Calculated properties

Cu<sub>2</sub>Pd<sub>9</sub>Mn (space group P4/mmm) | r2SCAN | elastic constant C<sub>11</sub> 211 GPa | elastic constant C<sub>12</sub> 151 GPa | elastic constant C<sub>13</sub> 153 GPa | elastic constant C<sub>33</sub> 212 GPa | elastic constant C<sub>44</sub> 83.0 GPa | elastic constant C<sub>66</sub> 78.4 GPa
NaPuSn₂Br₈ (space group P1̄, triclinic) | r2SCAN+rVV10 | ΔE<sub>f</sub> -1.31 eV per atom